Calculated properties

post-perovskite CaSnO₃ / r2SCAN / field gradient Vzz (Ca): -1.03 ×10²¹ V/m² / field gradient's asymmetry (Ca): 0.90 / quadrupole coupling size (Ca): 1.01 MHz / highest NQR line (Ca): 0.199 MHz / field gradient Vzz (Sn): 5.72 ×10²¹ V/m² / field gradient's asymmetry (Sn): 0.34
orthorhombic RuCuZn₄ in Cmmm, no. 65 / r2SCAN / field gradient Vzz (Ru): 7.42 ×10²¹ V/m² / field gradient's asymmetry (Ru): 0.36 / quadrupole coupling size (Ru): 82.5 MHz / highest NQR line (Ru): 24.2 MHz / field gradient Vzz (Cu): -8.15 ×10²¹ V/m² / field gradient's asymmetry (Cu): 0.08
orthorhombic Ag₂BiAsS₄ in Imma, no. 74 / r2SCAN / volume: 21 Å³/atom
CaAgSb in P63mc / HSE06 / calculated least direct gap: 1.14 eV / calculated band gap with spin-orbit coupling: 0.35 eV / calculated least direct gap with spin-orbit coupling: 0.93 eV
monoclinic K₃Bi₅(PO₄)₆ in C2/c, no. 15 / r2SCAN / formation energy: -2.2 eV/atom
tetragonal LaAu₄Ge₂ in P4₂/mnm, no. 136 / r2SCAN / resistivity times mean free path along worst axis: 22.6 ×10⁻¹⁶ Ω m²
CoMnIO6 in P-31c / r2SCAN+U / volume: 11 Å³/atom
triclinic Mg₂Pd₈Pt₃ in P-1, no. 2 / r2SCAN / states at Fermi level with spin-orbit coupling: 1.19 per eV per atom
orthorhombic La₅RhGe₂ in Pbam, no. 55 / r2SCAN / mean Bader charge (La): 1.18 e / mean Bader charge (Rh): -2.04 e / mean Bader charge (Ge): -1.93 e
Ca3Y2ScTe6 in C2/m / r2SCAN+rVV10 / nearest neighbours (Sc–Te): 3.00 Å / nearest neighbours (Y–Te): 3.07 Å / nearest neighbours (Ca–Te): 3.10 Å
tetragonal Mg₃Ag₄Ge in I4/mmm, no. 139 / r2SCAN / reflectance (450 nm): 68 % / reflectance (550 nm): 66 % / reflectance (633 nm): 66 % / reflectance (650 nm): 67 %
La2Cu4Al3Sn in P-4m2 / r2SCAN / interband ε2 (3 eV): 9.2 / interband ε2 (5 eV): 8.6